First-principles data

DFT-PBEsol gives TaMoN2 (P-6) (+2% uniaxial strain along [11-20]) a c-axis length of 5.717 Å, a mass per unit volume of 11.46 g cm⁻³, a mean nearest-neighbor separation of 2.056 Å, a shortest Ta nearest-neighbour distance of 2.128 Å, a first-shell Ta bond distance (max.) of 2.164 Å and a strain averaged over the two transverse directions of -0.655 %.
WC gives ordered PbS0.5Se0.5 (P3m1) (remark: doubtful) an atomic volume of 28 Å³ per atom.
Stillinger-Weber (force field) predicts that Cd2ZnTe3 (P3m1) has an elastic stiffness coefficient c44 of 16.84 GPa, a Poisson's ratio (Hill) of 0.312, a longitudinal wave velocity of the polycrystalline aggregate of 3.551 km s⁻¹, a polycrystalline transverse sound velocity of 1.857 km s⁻¹ and a Θ_D (elastic) of 195.0 K.
DFT-PBEsol gives ordered PtGe0.125Si0.875 (Pm) a DOS within ~0.4 eV of E_F of 0.260 states/eV per atom.
DFT-PBE predicts that NbTiN2 (C2) (with the lattice vectors of HfTiN2) has a DOS within ~0.4 eV of E_F of 0.468 states/eV per atom.
DFT-r2SCAN gives brookite titania (+3.6% shear deformation between [010] and [001]) a mean nearest-neighbor separation of 1.887 Å, a shortest O nearest-neighbour distance of 1.869 Å and a first-shell O bond distance (max.) of 2.107 Å.
SevenNet-l3i5 (machine-learned potential) predicts that HfNbAlC (P-6m2) has an atomic volume of 16 Å³ per atom.
DFT-r2SCAN gives rhombohedral perovskite LAO ((0001) plane strained biaxially by +1%) an electron effective mass of 0.80 m_0.
DFT-r2SCAN gives Rb2KAsF6 (Fm-3m) (+0.75% shear deformation between [001] and [110]) a mean nearest-neighbor separation of 2.322 Å, a shortest F nearest-neighbour distance of 2.047 Å and a first-shell F bond distance (max.) of 2.047 Å.
DFT (LDA) gives tetragonal bismuth oxide bromide (uniaxial strain ε = -0.75% along [100]) an electron effective mass of 0.38 m_0.
DFT-PBE gives ordered Hf0.4Ti0.6N (R-3m) a DOS within ~0.2 eV of E_F of 0.414 states/eV per atom.
DFT-PBE predicts that YZn2Si2 (P-3m1) has a density of states at the Fermi level of 0.374 states/eV per atom.
PET-MAD-S 1.6 (machine-learned potential) gives TiVC2 (R-3m) an atomic volume of 10 Å³ per atom.
DFT-PBEsol gives AuCu3Sn4 (C2/m) (+4.5% shear deformation between [010] and [100]) (remark: doubtful) a shear stress component of 1.948 GPa.
DFT-r2SCAN predicts that PdPb2Zn (Pmm2) has a theoretical band gap of 0.0 eV.
GLLB-SC predicts that SnGe3S2Se2 (Pm) has a hole eff. mass (directional harmonic avg.) of 0.424 m_0.